Calculated properties

Crystal & Symmetry & System & Functional & Remark & Result & experimental value \\
\hline
Cs2Ag2TiTe4 & P42/mcm & - & r2SCAN+rVV10 & - & computed least direct gap 1.41 eV & - \\
CaAc₂ZrTe₆ & P2₁/c, monoclinic & (101̄)-oriented surface & r2SCAN+rVV10 & - & surface energy 0.63 J/m2 & - \\
rhombohedral yttrium oxyfluoride & R3̄m, rhombohedral & - & r2SCAN & - & density 5.23 g/cm³; energy above competing phases -28 meV/atom; cohesive energy 6.82 eV/atom & density = 5.23 g/cm³ (rhombohedral, powder, X-ray density, X-ray diffraction) \\
RaSn2Se5 & Pbam & - & HSE06 & - & computed band gap 0.65 eV & - \\
Au2Al3Pb & P-3m1 & - & PBEsol & - & volume 20.6 Å³/atom & - \\
In₃TaO₇ & P1̄, triclinic & - & r2SCAN & - & net moment 0.00 μB/atom & - \\
Mg₁₀ZnO₁₀(OH)F & R3m, rhombohedral & - & HSE06 & - & computed band gap 4.43 eV & - \\
Sc₂Se₃ (scandium(III) selenide) & R3̄m, rhombohedral & - & r2SCAN+rVV10 & - & energy of formation -1.91 eV/atom & - \\
ZnGa₅ZrN₇ & P2₁, monoclinic & (401̄)-oriented surface & r2SCAN & - & surface energy 1.79 J/m2 & - \\
Zr15WN16 & Cmmm & (110) surface & r2SCAN & - & work function 2.14 eV & - \\
alpha-zinc pyrovanadate & C2/c, monoclinic & - & r2SCAN & - & density 3.95 g/cm³; energy above competing phases -20 meV/atom; cohesive energy 5.17 eV/atom & - \\
ScGa₃O₆ & Pna2₁, orthorhombic & - & r2SCAN & - & volume 10.8 Å³/atom & - \\
Cd15SnTe16 & I-43m & - & r2SCAN+rVV10 & - & density 5.67 g/cm³; cohesive energy 2.45 eV/atom & - \\
Mg₂CdS₃ & P3̄m1, trigonal & - & r2SCAN & - & volume 18.5 Å³/atom & - \\
Ba₃AlBi₃ & Cmce, orthorhombic & - & HSE06 & - & computed least direct gap 0.76 eV; computed band gap with spin-orbit coupling 0.20 eV & - \\
Cu2CdSiS4 & Pc & - & r2SCAN & - & shear modulus 30 GPa; Young's modulus 80 GPa & - \\
Cu₃PO₄ (copper(I) phosphate) & P3̄m1, trigonal & - & HSE06 & - & computed least direct gap 2.39 eV & - \\
ordered Ba₀.₅Ca₀.₅Te & R3̄m, rhombohedral & - & the study of doping limits (r2SCAN+rVV10, against HSE06's band edges) & - & p-type doping limit above the valence-band top -0.51 eV; n-type doping limit below the conduction-band bottom -1.27 eV & - \\
Nb₇V₈AsO₃₂ & P1, triclinic & - & HSE06 & - & volume 10.5 Å³/atom & - \\
Zr₃CCl₈ & Fmmm, orthorhombic & - & r2SCAN & - & density 2.12 g/cm³; energy above competing phases 205 meV/atom; cohesive energy 4.70 eV/atom & - \\
Cs₂LiAlAs₂ & Ibam, orthorhombic & (010)-oriented surface & r2SCAN+rVV10 & - & semilocal ionisation energy 1.57 eV; semilocal electron affinity -0.17 eV & - \\
potassium beta-ferrite (KFe₁₁O₁₇) & - & - & r2SCAN+U & - & volume 12.6 Å³/atom & - \\
FeTaSb7(BF4)7F36 & Pm & (100) surface & r2SCAN+rVV10 & - & surface energy 0.12 J/m2 & - \\
GeNb₃S₆ & P6₃22, hexagonal & - & r2SCAN+rVV10 & - & bulk modulus 70 GPa & - \\
Sr15Ti16N32 & P4mm & interstitial H & r2SCAN & - & binding energy of one added H atom 1.95 eV; volume that one added H atom takes up -2.9 Å³; change of the cell's net moment with one H atom added -0.72 μB & - \\
InCrO₃ & P2₁/c, monoclinic & - & r2SCAN+U & the magnetic order is undecided & net moment 0.60 μB/atom & - \\
WSb2O6 & P21/c & - & r2SCAN & - & electronic permittivity by r2SCAN 5.41 & - \\
Sc6Zr2WC8 & P-31m & - & r2SCAN & - & volume 13.3 Å³/atom & - \\
CuNbMo₂S₆ & Pnma, orthorhombic & (100)-oriented surface, against: TiO2 & HSE06, as a correction to r2SCAN+rVV10 & - & ionisation energy by HSE06 4.54 eV; electron affinity by HSE06 3.56 eV & - \\
PtSnOsTe₂S & P2₁, monoclinic & - & r2SCAN & - & energy of formation -0.34 eV/atom & - \\
Sc₂₄GeTe₁₁S₂₄ & Pmmm, orthorhombic & - & LAK & - & net moment 0.00 μB/atom & - \\
chalcopyrite AIS & I4̄2d, tetragonal & - & HSE06 & - & computed least direct gap 1.48 eV; computed band gap with spin-orbit coupling 1.47 eV & band gap = 1.9 eV (chalcopyrite, direct, at unspecified low temperature, electroreflectance), band gap = 1.9 eV (chalcopyrite) \\